Relaxed structures from a DFT study of these cases:
- H2 adsorbed on amorphous HfO2 with 6.7 OH per nm², carrying the product of O-H* + Ru(EtCp)(dmpd) → O-Ru(EtCp)* + Hdmpd
- the reaction Ru(EtCp)* + H2 → RuH(EtCp)* + H* (with that H on an atom that held the fragment) on amorphous HfO2 with 6.7 OH per nm², carrying the product of O-H* + Ru(EtCp)(dmpd) → O-Ru(EtCp)* + Hdmpd
- the reaction Ru(EtCp)* + H2 → RuH* + EtCpH on amorphous HfO2 with 6.7 OH per nm², carrying the product of O-H* + Ru(EtCp)(dmpd) → O-Ru(EtCp)* + Hdmpd

They can include metastable forms and reference structures, such as a clean host or a free molecule. Learned potentials proposed many of the starting structures, and made any amorphous part.

A slab (C7H22Hf28O63Ru), relaxed in r2SCAN+rVV10 with the first 49 atoms held:
121
Lattice="11.0452 0 0 -0.3012 10.8186 0 0 0 32.5" pbc="T T F"
H 3.936 6.808 6
O 4.146 7.474 6.655
H 0.503 1.544 7.021
H 2.618 3.776 7.006
O 1.034 0.885 7.479
O 1.971 3.436 7.627
H 6.892 8.544 7.691
O 1.544 9.102 7.87
O 9.528 8.735 8.066
Hf 3.057 7.979 8.209
H 4.377 10.627 8.22
O 2.018 6.307 8.3
O 4.565 9.685 8.312
O 6.901 8.256 8.61
Hf -0.088 9.996 8.558
O 10.165 4.413 8.75
Hf 2.333 1.742 8.914
O 4.261 1.958 8.916
Hf 1.026 4.792 8.981
H 6.879 6.044 8.958
O 9.872 0.572 9.287
O 6.962 5.309 9.578
O 7.57 2.533 9.751
Hf 8.725 8.243 9.782
O 1.72 0.124 9.932
Hf 5.617 9.168 10.042
O 1.548 3.061 10.13
Hf 8.717 4.309 10.109
O 3.958 7.954 10.117
Hf 5.618 2.347 10.356
O 9.403 6.454 10.39
O 10.53 9.066 10.431
O 5.564 0.263 10.567
Hf 8.797 1.012 10.78
O 7.66 9.826 10.836
O 0.983 5.385 10.872
O 5.046 4.194 10.951
O 6.887 7.56 10.973
O 9.74 2.813 11.216
Hf 6.206 5.764 11.69
O 1.466 8.172 11.661
Hf 0.732 10.249 11.7
Hf -0.152 6.857 11.828
Hf 0.517 3.438 11.92
O 7.726 4.499 11.956
O 4.279 2.08 12.061
O 6.846 1.814 12.203
Hf 3.387 7.977 12.179
O 5.192 9.052 12.168
O 9.954 0.158 12.267
O 0.979 1.477 12.34
O 4.177 6.115 12.333
O 2.795 10.176 12.547
Hf 5.15 0.301 12.645
O 10.301 5.042 12.604
Hf 7.399 8.708 12.732
Hf 4.027 3.993 12.782
O 9.42 8.089 12.793
O 2.082 3.882 13.146
O 6.76 6.891 13.461
O 6.697 10.46 13.478
Hf 7.482 3.132 13.606
O 5.786 4.275 13.601
O 0.461 9.903 13.735
O 0.4 6.872 13.931
Hf 10.791 1.06 13.991
O -0.074 3.159 14.233
O 3.025 8.109 14.247
O 8.87 1.739 14.259
O 4.43 0.163 14.529
Hf 10.227 5.162 14.59
O 8.281 4.711 14.806
Hf 10.176 8.601 14.759
O 7.967 8.775 14.821
Hf 2.271 10.1 14.763
H 5.774 4.956 14.865
O 3.198 5.189 14.995
Hf 7.917 0.139 15.128
O 1.569 1.224 15.07
O 6.576 1.871 15.075
Hf 1.853 3.315 15.14
O 3.897 2.857 15.204
Hf 7.414 6.73 15.358
Hf 1.947 6.797 15.378
O 9.637 10.526 15.398
O 9.453 6.85 15.643
O 0.75 5.056 15.833
O 5.841 5.399 15.795
O 1.007 8.606 15.879
Hf 4.964 1.355 16.13
H 8.755 2.89 16.712
Hf 4.21 4.561 16.728
O 3.126 10.706 16.714
O 6.25 10.681 16.68
O 6.476 7.782 16.834
H 6.154 9.728 16.899
H 5.613 7.42 17.055
O 2.352 3.56 17.221
O 3.09 6.439 17.168
O 5.079 2.827 17.512
H 2.52 10.784 17.456
H 1.668 4.126 17.597
C 8.577 3.082 17.762
H 8.973 5.3 17.913
H 3.007 6.841 18.035
C 8.671 4.379 18.396
Ru 6.702 3.643 18.507
O 5.189 5.121 18.524
H 7.981 1.083 18.59
C 8.17 2.135 18.748
H 5.512 5.992 18.766
C 8.312 4.226 19.767
C 7.953 2.847 19.981
H 8.27 5.009 20.51
H 6.846 1.406 21.069
C 7.522 2.241 21.273
H 9.289 1.006 21.539
H 6.952 2.978 21.846
C 8.72 1.754 22.093
H 9.394 2.581 22.325
H 8.393 1.307 23.033

A slab (C7H24Hf28O63Ru), relaxed in r2SCAN+rVV10 with the first 49 atoms held:
123
Lattice="11.0452 0 0 -0.3012 10.8186 0 0 0 32.5" pbc="T T F"
H 3.936 6.808 6
O 4.146 7.474 6.655
H 0.503 1.544 7.021
H 2.618 3.776 7.006
O 1.034 0.885 7.479
O 1.971 3.436 7.627
H 6.892 8.544 7.691
O 1.544 9.102 7.87
O 9.528 8.735 8.066
Hf 3.057 7.979 8.209
H 4.377 10.627 8.22
O 2.018 6.307 8.3
O 4.565 9.685 8.312
O 6.901 8.256 8.61
Hf -0.088 9.996 8.558
O 10.165 4.413 8.75
Hf 2.333 1.742 8.914
O 4.261 1.958 8.916
Hf 1.026 4.792 8.981
H 6.879 6.044 8.958
O 9.872 0.572 9.287
O 6.962 5.309 9.578
O 7.57 2.533 9.751
Hf 8.725 8.243 9.782
O 1.72 0.124 9.932
Hf 5.617 9.168 10.042
O 1.548 3.061 10.13
Hf 8.717 4.309 10.109
O 3.958 7.954 10.117
Hf 5.618 2.347 10.356
O 9.403 6.454 10.39
O 10.53 9.066 10.431
O 5.564 0.263 10.567
Hf 8.797 1.012 10.78
O 7.66 9.826 10.836
O 0.983 5.385 10.872
O 5.046 4.194 10.951
O 6.887 7.56 10.973
O 9.74 2.813 11.216
Hf 6.206 5.764 11.69
O 1.466 8.172 11.661
Hf 0.732 10.249 11.7
Hf -0.152 6.857 11.828
Hf 0.517 3.438 11.92
O 7.726 4.499 11.956
O 4.279 2.08 12.061
O 6.846 1.814 12.203
Hf 3.387 7.977 12.179
O 5.192 9.052 12.168
O 9.958 0.158 12.264
O 0.982 1.478 12.342
O 4.179 6.116 12.337
O 2.795 10.177 12.545
Hf 5.144 0.299 12.642
O 10.299 5.042 12.602
Hf 7.397 8.71 12.732
Hf 4.033 3.991 12.795
O 9.418 8.09 12.794
O 2.083 3.895 13.144
O 6.753 6.893 13.464
O 6.697 10.463 13.475
Hf 7.484 3.131 13.602
O 5.792 4.278 13.616
O 0.46 9.903 13.734
O 0.398 6.872 13.929
Hf 10.793 1.061 13.991
O 8.872 1.738 14.25
O -0.07 3.16 14.228
O 3.029 8.109 14.244
O 4.437 0.147 14.529
Hf 10.233 5.163 14.587
O 8.285 4.715 14.798
Hf 10.177 8.601 14.758
O 7.962 8.776 14.822
Hf 2.271 10.096 14.763
H 5.802 4.927 14.91
O 3.214 5.185 15.005
Hf 7.915 0.144 15.123
O 1.569 1.222 15.072
O 6.588 1.882 15.097
Hf 1.86 3.314 15.134
O 3.895 2.843 15.172
Hf 7.417 6.733 15.353
Hf 1.955 6.794 15.374
O 9.634 10.526 15.398
O 9.451 6.85 15.642
O 0.757 5.057 15.828
O 5.876 5.368 15.841
O 1.007 8.604 15.874
Hf 4.95 1.359 16.121
O 3.121 10.702 16.712
O 6.247 10.678 16.676
Hf 4.218 4.556 16.751
H 8.232 3.724 16.857
O 6.484 7.764 16.852
H 6.151 9.727 16.9
H 5.598 7.432 17.033
O 2.345 3.566 17.219
O 3.084 6.458 17.154
H 2.508 10.79 17.447
O 5.028 2.803 17.514
H 1.661 4.155 17.559
C 8.182 3.531 17.92
H 3.01 6.844 18.03
H 7.86 1.299 18.061
C 7.993 2.25 18.556
O 5.024 5.165 18.592
H 5.48 6.002 18.708
H 8.357 5.574 18.82
Ru 6.35 3.497 19.027
C 8.255 4.506 18.964
H 7.369 10.452 19.702
C 7.95 2.437 19.971
H 4.988 2.889 20.019
H 6.123 0.348 20.148
C 8.124 3.85 20.219
C 7.122 0.109 20.518
H 5.382 3.48 20.483
C 7.83 1.366 21.008
H 8.152 4.321 21.19
H 6.727 10.198 21.323
H 8.839 1.107 21.352
H 7.311 1.776 21.879

A slab (C7H24Hf28O63Ru), relaxed in r2SCAN+rVV10 with the first 49 atoms held:
123
Lattice="11.0452 0 0 -0.3012 10.8186 0 0 0 32.5" pbc="T T F"
H 3.936 6.808 6
O 4.146 7.474 6.655
H 0.503 1.544 7.021
H 2.618 3.776 7.006
O 1.034 0.885 7.479
O 1.971 3.436 7.627
H 6.892 8.544 7.691
O 1.544 9.102 7.87
O 9.528 8.735 8.066
Hf 3.057 7.979 8.209
H 4.377 10.627 8.22
O 2.018 6.307 8.3
O 4.565 9.685 8.312
O 6.901 8.256 8.61
Hf -0.088 9.996 8.558
O 10.165 4.413 8.75
Hf 2.333 1.742 8.914
O 4.261 1.958 8.916
Hf 1.026 4.792 8.981
H 6.879 6.044 8.958
O 9.872 0.572 9.287
O 6.962 5.309 9.578
O 7.57 2.533 9.751
Hf 8.725 8.243 9.782
O 1.72 0.124 9.932
Hf 5.617 9.168 10.042
O 1.548 3.061 10.13
Hf 8.717 4.309 10.109
O 3.958 7.954 10.117
Hf 5.618 2.347 10.356
O 9.403 6.454 10.39
O 10.53 9.066 10.431
O 5.564 0.263 10.567
Hf 8.797 1.012 10.78
O 7.66 9.826 10.836
O 0.983 5.385 10.872
O 5.046 4.194 10.951
O 6.887 7.56 10.973
O 9.74 2.813 11.216
Hf 6.206 5.764 11.69
O 1.466 8.172 11.661
Hf 0.732 10.249 11.7
Hf -0.152 6.857 11.828
Hf 0.517 3.438 11.92
O 7.726 4.499 11.956
O 4.279 2.08 12.061
O 6.846 1.814 12.203
Hf 3.387 7.977 12.179
O 5.192 9.052 12.168
O 9.956 0.159 12.266
O 0.981 1.478 12.341
O 4.179 6.116 12.338
O 2.795 10.178 12.546
Hf 5.145 0.3 12.643
O 10.299 5.042 12.604
Hf 7.397 8.71 12.732
Hf 4.033 3.99 12.796
O 9.418 8.09 12.793
O 2.083 3.896 13.144
O 6.754 6.893 13.462
O 6.698 10.463 13.476
Hf 7.485 3.132 13.598
O 5.793 4.28 13.614
O 0.46 9.904 13.734
O 0.397 6.872 13.93
Hf 10.792 1.061 13.992
O -0.07 3.16 14.228
O 3.028 8.109 14.244
O 8.872 1.74 14.258
O 4.439 0.144 14.53
Hf 10.232 5.161 14.589
O 8.285 4.711 14.804
Hf 10.177 8.601 14.758
O 7.963 8.776 14.822
Hf 2.271 10.097 14.763
H 5.801 4.927 14.905
O 3.214 5.187 15.004
Hf 7.916 0.143 15.125
O 1.569 1.222 15.072
O 6.583 1.88 15.085
Hf 1.86 3.314 15.134
O 3.894 2.845 15.168
Hf 7.418 6.731 15.352
Hf 1.954 6.794 15.374
O 9.635 10.526 15.398
O 9.451 6.849 15.644
O 0.756 5.056 15.83
O 5.874 5.37 15.836
O 1.007 8.605 15.875
Hf 4.951 1.363 16.119
H 8.187 3.221 16.74
Hf 4.219 4.56 16.75
O 3.121 10.708 16.713
O 6.253 10.694 16.684
O 6.49 7.76 16.853
H 6.155 9.746 16.915
H 5.604 7.43 17.034
O 2.351 3.563 17.218
O 3.083 6.46 17.155
H 2.509 10.798 17.448
O 5.051 2.816 17.501
H 1.667 4.15 17.562
C 8.212 3.28 17.818
H 3.008 6.847 18.03
H 8.417 5.477 18.144
H 7.94 1.145 18.511
C 8.316 4.483 18.561
O 5.033 5.169 18.589
H 5.479 6.011 18.71
C 8.041 2.193 18.751
Ru 6.401 3.526 18.988
H 5.106 2.859 19.99
C 8.218 4.175 19.954
C 8.043 2.748 20.073
H 5.476 3.484 20.449
H 8.298 4.874 20.772
H 9.87 0.928 21.052
H 7.364 1.085 21.2
C 7.989 1.97 21.347
C 9.388 1.552 21.805
H 10.021 2.426 21.968
H 7.508 2.575 22.121
H 9.341 0.988 22.738

A slab (C7H22Hf28O63Ru), relaxed in r2SCAN+rVV10 with the first 49 atoms held:
121
Lattice="11.0452 0 0 -0.3012 10.8186 0 0 0 32.5" pbc="T T F"
H 3.936 6.808 6
O 4.146 7.474 6.655
H 0.503 1.544 7.021
H 2.618 3.776 7.006
O 1.034 0.885 7.479
O 1.971 3.436 7.627
H 6.892 8.544 7.691
O 1.544 9.102 7.87
O 9.528 8.735 8.066
Hf 3.057 7.979 8.209
H 4.377 10.627 8.22
O 2.018 6.307 8.3
O 4.565 9.685 8.312
O 6.901 8.256 8.61
Hf -0.088 9.996 8.558
O 10.165 4.413 8.75
Hf 2.333 1.742 8.914
O 4.261 1.958 8.916
Hf 1.026 4.792 8.981
H 6.879 6.044 8.958
O 9.872 0.572 9.287
O 6.962 5.309 9.578
O 7.57 2.533 9.751
Hf 8.725 8.243 9.782
O 1.72 0.124 9.932
Hf 5.617 9.168 10.042
O 1.548 3.061 10.13
Hf 8.717 4.309 10.109
O 3.958 7.954 10.117
Hf 5.618 2.347 10.356
O 9.403 6.454 10.39
O 10.53 9.066 10.431
O 5.564 0.263 10.567
Hf 8.797 1.012 10.78
O 7.66 9.826 10.836
O 0.983 5.385 10.872
O 5.046 4.194 10.951
O 6.887 7.56 10.973
O 9.74 2.813 11.216
Hf 6.206 5.764 11.69
O 1.466 8.172 11.661
Hf 0.732 10.249 11.7
Hf -0.152 6.857 11.828
Hf 0.517 3.438 11.92
O 7.726 4.499 11.956
O 4.279 2.08 12.061
O 6.846 1.814 12.203
Hf 3.387 7.977 12.179
O 5.192 9.052 12.168
O 9.954 0.158 12.267
O 0.979 1.477 12.341
O 4.177 6.115 12.334
O 2.795 10.176 12.547
Hf 5.149 0.301 12.644
O 10.301 5.042 12.604
Hf 7.399 8.708 12.732
Hf 4.028 3.993 12.783
O 9.42 8.089 12.793
O 2.082 3.882 13.147
O 6.759 6.891 13.462
O 6.697 10.46 13.478
Hf 7.482 3.132 13.606
O 5.786 4.274 13.602
O 0.46 9.903 13.735
O 0.4 6.872 13.932
Hf 10.791 1.06 13.992
O -0.074 3.159 14.233
O 3.025 8.109 14.247
O 8.87 1.738 14.258
O 4.428 0.165 14.527
Hf 10.227 5.163 14.59
O 8.281 4.713 14.802
Hf 10.176 8.601 14.759
O 7.967 8.775 14.821
Hf 2.271 10.099 14.762
H 5.777 4.952 14.868
O 3.199 5.19 14.995
Hf 7.916 0.139 15.127
O 1.569 1.224 15.07
O 6.577 1.871 15.078
Hf 1.853 3.314 15.14
O 3.897 2.857 15.204
Hf 7.414 6.729 15.357
Hf 1.947 6.798 15.378
O 9.636 10.526 15.399
O 9.453 6.85 15.644
O 0.75 5.057 15.833
O 5.844 5.395 15.798
O 1.007 8.606 15.88
Hf 4.964 1.353 16.13
H 8.818 3.009 16.708
Hf 4.208 4.56 16.728
O 3.127 10.704 16.713
O 6.246 10.674 16.676
O 6.474 7.785 16.829
H 6.15 9.719 16.89
H 5.612 7.42 17.055
O 2.35 3.56 17.221
O 3.09 6.438 17.17
O 5.071 2.824 17.515
H 2.521 10.78 17.456
H 1.666 4.127 17.595
C 8.61 3.134 17.762
H 3.004 6.841 18.036
H 9 5.334 18.078
H 7.992 1.082 18.418
Ru 6.708 3.638 18.482
C 8.685 4.383 18.487
O 5.196 5.118 18.52
C 8.174 2.118 18.664
H 5.519 5.988 18.767
C 8.271 4.134 19.827
C 7.91 2.739 19.935
H 6.912 0.121 20.296
H 5.581 1.28 20.264
H 8.196 4.863 20.621
C 6.423 0.919 20.858
C 7.389 2.061 21.159
H 8.241 1.682 21.737
H 6.036 0.486 21.781
H 6.899 2.81 21.788

A slab (C7H24Hf28O63Ru), relaxed in r2SCAN+rVV10 with the first 49 atoms held:
123
Lattice="11.0452 0 0 -0.3012 10.8186 0 0 0 32.5" pbc="T T F"
H 3.936 6.808 6
O 4.146 7.474 6.655
H 0.503 1.544 7.021
H 2.618 3.776 7.006
O 1.034 0.885 7.479
O 1.971 3.436 7.627
H 6.892 8.544 7.691
O 1.544 9.102 7.87
O 9.528 8.735 8.066
Hf 3.057 7.979 8.209
H 4.377 10.627 8.22
O 2.018 6.307 8.3
O 4.565 9.685 8.312
O 6.901 8.256 8.61
Hf -0.088 9.996 8.558
O 10.165 4.413 8.75
Hf 2.333 1.742 8.914
O 4.261 1.958 8.916
Hf 1.026 4.792 8.981
H 6.879 6.044 8.958
O 9.872 0.572 9.287
O 6.962 5.309 9.578
O 7.57 2.533 9.751
Hf 8.725 8.243 9.782
O 1.72 0.124 9.932
Hf 5.617 9.168 10.042
O 1.548 3.061 10.13
Hf 8.717 4.309 10.109
O 3.958 7.954 10.117
Hf 5.618 2.347 10.356
O 9.403 6.454 10.39
O 10.53 9.066 10.431
O 5.564 0.263 10.567
Hf 8.797 1.012 10.78
O 7.66 9.826 10.836
O 0.983 5.385 10.872
O 5.046 4.194 10.951
O 6.887 7.56 10.973
O 9.74 2.813 11.216
Hf 6.206 5.764 11.69
O 1.466 8.172 11.661
Hf 0.732 10.249 11.7
Hf -0.152 6.857 11.828
Hf 0.517 3.438 11.92
O 7.726 4.499 11.956
O 4.279 2.08 12.061
O 6.846 1.814 12.203
Hf 3.387 7.977 12.179
O 5.192 9.052 12.168
O 9.956 0.161 12.264
O 0.979 1.477 12.338
O 4.172 6.112 12.329
Hf 5.154 0.299 12.637
O 10.296 5.037 12.593
O 2.797 10.175 12.55
Hf 7.384 8.698 12.746
Hf 4.023 4.002 12.762
O 9.414 8.088 12.785
O 2.086 3.872 13.161
O 6.742 6.89 13.478
O 6.684 10.461 13.493
Hf 7.474 3.128 13.61
O 5.768 4.251 13.609
O 0.454 9.901 13.73
O 0.398 6.866 13.916
Hf 10.785 1.06 13.989
O -0.077 3.152 14.225
O 3.022 8.105 14.242
O 8.857 1.728 14.262
O 4.428 0.159 14.531
Hf 10.219 5.151 14.577
Hf 10.158 8.597 14.746
O 8.276 4.698 14.809
O 7.959 8.776 14.809
Hf 2.253 10.085 14.761
H 5.767 4.935 14.895
O 3.198 5.189 15.018
Hf 7.918 0.128 15.144
O 1.568 1.221 15.068
O 6.565 1.872 15.1
Hf 1.847 3.316 15.158
O 3.892 2.855 15.298
Hf 7.421 6.711 15.408
Hf 1.929 6.797 15.366
O 9.635 10.521 15.394
O 9.468 6.84 15.613
O 0.742 5.048 15.817
O 5.84 5.37 15.821
O 1.003 8.607 15.867
Hf 4.938 1.319 16.104
O 3.113 10.681 16.71
O 6.25 10.7 16.71
H 8.206 3.372 16.84
Hf 4.186 4.612 16.762
O 6.752 7.764 16.964
H 6.188 9.767 17.004
O 2.342 3.568 17.238
O 2.991 6.431 17.181
H 2.511 10.748 17.456
O 5.053 2.803 17.582
H 1.663 4.116 17.648
H 9.664 5.447 17.785
C 8.357 3.604 17.886
H 6.809 7.357 17.855
H 2.923 6.909 18.009
H 5.741 3.026 18.246
C 9.12 4.729 18.384
O 5.037 5.251 18.574
H 4.933 6.182 18.788
H 7.313 1.932 18.945
C 7.834 2.879 18.987
Ru 7.107 4.982 18.975
H 7.019 6.609 19.332
C 9.03 4.709 19.804
C 8.17 3.619 20.18
H 9.466 5.424 20.486
H 6.256 1.773 21.138
H 5.638 3.42 21.293
C 7.778 3.265 21.577
C 6.363 2.708 21.693
H 8.497 2.53 21.964
H 7.883 4.156 22.202
H 6.11 2.505 22.734

A slab (C7H24Hf28O63Ru), relaxed in r2SCAN+rVV10 with the first 49 atoms held:
123
Lattice="11.0452 0 0 -0.3012 10.8186 0 0 0 32.5" pbc="T T F"
H 3.936 6.808 6
O 4.146 7.474 6.655
H 0.503 1.544 7.021
H 2.618 3.776 7.006
O 1.034 0.885 7.479
O 1.971 3.436 7.627
H 6.892 8.544 7.691
O 1.544 9.102 7.87
O 9.528 8.735 8.066
Hf 3.057 7.979 8.209
H 4.377 10.627 8.22
O 2.018 6.307 8.3
O 4.565 9.685 8.312
O 6.901 8.256 8.61
Hf -0.088 9.996 8.558
O 10.165 4.413 8.75
Hf 2.333 1.742 8.914
O 4.261 1.958 8.916
Hf 1.026 4.792 8.981
H 6.879 6.044 8.958
O 9.872 0.572 9.287
O 6.962 5.309 9.578
O 7.57 2.533 9.751
Hf 8.725 8.243 9.782
O 1.72 0.124 9.932
Hf 5.617 9.168 10.042
O 1.548 3.061 10.13
Hf 8.717 4.309 10.109
O 3.958 7.954 10.117
Hf 5.618 2.347 10.356
O 9.403 6.454 10.39
O 10.53 9.066 10.431
O 5.564 0.263 10.567
Hf 8.797 1.012 10.78
O 7.66 9.826 10.836
O 0.983 5.385 10.872
O 5.046 4.194 10.951
O 6.887 7.56 10.973
O 9.74 2.813 11.216
Hf 6.206 5.764 11.69
O 1.466 8.172 11.661
Hf 0.732 10.249 11.7
Hf -0.152 6.857 11.828
Hf 0.517 3.438 11.92
O 7.726 4.499 11.956
O 4.279 2.08 12.061
O 6.846 1.814 12.203
Hf 3.387 7.977 12.179
O 5.192 9.052 12.168
O 9.973 0.168 12.256
O 0.995 1.486 12.349
O 4.177 6.122 12.34
Hf 5.143 0.297 12.641
O 10.29 5.044 12.593
O 2.794 10.189 12.551
Hf 7.385 8.688 12.747
Hf 4.031 3.974 12.808
O 9.412 8.102 12.816
O 2.07 3.955 13.139
O 6.767 6.881 13.457
O 6.708 10.46 13.477
Hf 7.489 3.14 13.584
O 5.807 4.298 13.586
O 0.459 9.914 13.736
O 0.413 6.871 13.917
Hf 10.79 1.063 13.987
O -0.067 3.159 14.212
O 8.867 1.738 14.254
O 3.022 8.127 14.253
O 4.464 0.122 14.537
Hf 10.259 5.162 14.576
O 8.303 4.723 14.812
H 5.751 5.008 14.829
Hf 10.177 8.612 14.763
Hf 2.275 10.11 14.763
O 7.906 8.745 14.887
O 3.882 2.847 14.983
O 3.214 5.232 15.026
Hf 7.889 0.158 15.127
O 1.557 1.23 15.082
O 6.583 1.904 15.074
Hf 1.868 3.324 15.115
Hf 7.482 6.669 15.369
Hf 1.941 6.812 15.38
O 9.605 10.522 15.388
O 9.512 6.845 15.63
O 0.765 5.045 15.823
O 5.836 5.451 15.757
O 0.996 8.633 15.871
Hf 4.903 1.468 16.06
O 3.119 10.787 16.713
O 6.202 10.777 16.704
Hf 4.226 4.708 16.777
H 8.354 3.765 16.917
H 5.937 9.896 16.997
O 2.407 3.563 17.184
O 2.954 6.467 17.211
O 6.95 7.3 17.242
H 2.786 0.112 17.422
O 5.038 2.933 17.434
H 1.704 4.13 17.529
H 7.536 7.917 17.688
C 8.224 3.587 17.975
H 3.084 6.984 18.008
H 7.746 1.385 18.098
H 5.825 6.182 18.207
O 5.201 5.459 18.433
C 7.918 2.324 18.602
H 8.465 5.62 18.877
Ru 6.337 3.684 18.972
C 8.3 4.561 19.022
H 7.084 10.554 19.734
H 4.904 3.232 19.947
C 7.804 2.518 20.011
H 5.854 0.545 20.058
C 8.052 3.919 20.266
H 5.314 3.839 20.38
C 6.805 0.247 20.505
C 7.551 1.463 21.041
H 8.044 4.394 21.235
H 6.305 10.348 21.301
H 8.515 1.146 21.457
H 6.995 1.908 21.872

A slab (C7H24Hf28O63Ru), relaxed in r2SCAN+rVV10 with the first 49 atoms held:
123
Lattice="11.0452 0 0 -0.3012 10.8186 0 0 0 32.5" pbc="T T F"
H 3.936 6.808 6
O 4.146 7.474 6.655
H 0.503 1.544 7.021
H 2.618 3.776 7.006
O 1.034 0.885 7.479
O 1.971 3.436 7.627
H 6.892 8.544 7.691
O 1.544 9.102 7.87
O 9.528 8.735 8.066
Hf 3.057 7.979 8.209
H 4.377 10.627 8.22
O 2.018 6.307 8.3
O 4.565 9.685 8.312
O 6.901 8.256 8.61
Hf -0.088 9.996 8.558
O 10.165 4.413 8.75
Hf 2.333 1.742 8.914
O 4.261 1.958 8.916
Hf 1.026 4.792 8.981
H 6.879 6.044 8.958
O 9.872 0.572 9.287
O 6.962 5.309 9.578
O 7.57 2.533 9.751
Hf 8.725 8.243 9.782
O 1.72 0.124 9.932
Hf 5.617 9.168 10.042
O 1.548 3.061 10.13
Hf 8.717 4.309 10.109
O 3.958 7.954 10.117
Hf 5.618 2.347 10.356
O 9.403 6.454 10.39
O 10.53 9.066 10.431
O 5.564 0.263 10.567
Hf 8.797 1.012 10.78
O 7.66 9.826 10.836
O 0.983 5.385 10.872
O 5.046 4.194 10.951
O 6.887 7.56 10.973
O 9.74 2.813 11.216
Hf 6.206 5.764 11.69
O 1.466 8.172 11.661
Hf 0.732 10.249 11.7
Hf -0.152 6.857 11.828
Hf 0.517 3.438 11.92
O 7.726 4.499 11.956
O 4.279 2.08 12.061
O 6.846 1.814 12.203
Hf 3.387 7.977 12.179
O 5.192 9.052 12.168
O 9.969 0.169 12.259
O 0.993 1.486 12.349
O 4.178 6.122 12.341
Hf 5.143 0.298 12.642
O 10.29 5.044 12.595
O 2.794 10.189 12.551
Hf 7.387 8.69 12.746
Hf 4.031 3.973 12.808
O 9.413 8.102 12.816
O 2.07 3.954 13.139
O 6.768 6.882 13.455
O 6.709 10.461 13.477
Hf 7.489 3.141 13.581
O 5.808 4.299 13.584
O 0.459 9.914 13.736
O 0.412 6.87 13.919
Hf 10.79 1.064 13.989
O -0.067 3.16 14.213
O 8.867 1.741 14.264
O 3.021 8.126 14.253
O 4.464 0.12 14.538
Hf 10.257 5.159 14.58
O 8.302 4.719 14.82
H 5.751 5.009 14.823
Hf 10.178 8.611 14.763
Hf 2.275 10.11 14.764
O 7.909 8.746 14.884
O 3.882 2.847 14.983
O 3.214 5.232 15.025
Hf 7.89 0.156 15.129
O 1.557 1.231 15.08
O 6.576 1.901 15.062
Hf 1.869 3.326 15.116
Hf 7.48 6.669 15.364
Hf 1.942 6.812 15.38
O 9.606 10.521 15.388
O 9.51 6.845 15.633
O 5.835 5.453 15.75
O 0.765 5.044 15.826
O 0.996 8.632 15.872
Hf 4.905 1.467 16.06
O 3.118 10.788 16.712
O 6.207 10.784 16.707
H 8.233 3.103 16.757
Hf 4.231 4.708 16.775
H 5.939 9.899 16.987
O 2.414 3.561 17.185
O 2.961 6.467 17.212
O 6.937 7.319 17.227
H 2.786 0.112 17.422
O 5.054 2.938 17.427
H 1.713 4.125 17.537
H 7.525 7.929 17.68
C 8.227 3.22 17.832
H 8.606 5.405 18.048
H 3.091 6.989 18.006
H 5.838 6.187 18.191
O 5.229 5.454 18.421
C 8.419 4.447 18.513
H 7.748 1.159 18.623
C 7.931 2.206 18.815
Ru 6.408 3.688 18.921
H 5.047 3.235 19.94
C 8.248 4.228 19.915
C 7.949 2.828 20.106
H 5.46 3.884 20.34
H 8.355 4.971 20.689
H 7.082 1.285 21.264
C 7.79 2.106 21.407
H 8.753 1.639 21.647
H 6.395 3.453 22.387
C 7.357 2.976 22.579
H 8.085 3.763 22.779
H 7.262 2.377 23.485
